Calculated properties

crystal  symmetry  case  experiment  theory  remark  result
PbSiC₂  P6₃mc, No. 186  -  -  GGA-PBEsol  without LO-TO splitting  highest zone-center phonon 879 cm⁻¹
cinnabar mercury(II) telluride  -  (0001) plane strained biaxially by +1%, remaining dimensions unchanged  -  LDA  doubtful: it relaxed to a cell whose proportions differ from the given one's by over 8%  energy relative to the unstrained cell 1.790 meV/atom; mean in-plane stress, positive in tension 1.043 GPa
rhombohedral potassium metaniobate  -  -  KNbO3 (orthorhombic, Amm2): density = 4.621 g/cm³ (single crystal)  GGA-PBE  -  density 4.470 g/cm³; mean distance to the nearest neighbour 2.070 Å; lattice constant a 5.730 Å; lattice constant c 7.054 Å; mean distance from the K site to its 6 nearest neighbours 2.823 Å
L12 Ni₃Pt  Pm3̄m, No. 221  -  -  optB86b-vdW  -  density of states within about 0.2 eV of the Fermi level 1.652 states/eV per atom; spin polarisation near the Fermi level -65.14 %; shear modulus (Hill average) 94.16 GPa; Young's modulus (Hill average) 247.1 GPa; elastic constant C11 295.7 GPa; elastic constant C12 181.3 GPa
MgZnW₂O₈  P2, No. 3  -  -  GGA-PBE  without LO-TO splitting  highest zone-center phonon 872 cm⁻¹
AlTa  P3m1  on the lattice of AlW  -  r²SCAN  -  density of states within about 0.2 eV of the Fermi level 0.639 states/eV per atom
GaScAl₂O₆  R3, No. 146  -1% isotropic strain within the (0001) plane  -  PET-MAD-S 1.6 (machine-learned potential)  -  energy relative to the unstrained cell 3.034 meV/atom; mean in-plane stress, positive in tension -5.220 GPa
In₂AgCuCl₈  P4̄, No. 81  cell parameters taken from Sc₂AgCuCl₈  -  GGA-PBEsol  -  computed band gap 1.2 eV
HfTiS₄  P4̄m2, No. 115  pressure: 4 GPa  -  PET-MAD-S 1.6 (machine-learned potential)  -  volume 19 Å³ per atom
SnGeTi₂O₈  Pmmm, No. 47  -  -  GGA-PBE  -  hole mass (harmonic mean over directions) 1.655 m_e
CaMoO₃  Cmcm, No. 63  -  -  LAK  -  density of states within about 0.2 eV of the Fermi level 0.422 states/eV per atom
InGa₃Al₂N₆  R3, No. 146  -  -  LDA  -  computed band gap 2.0 eV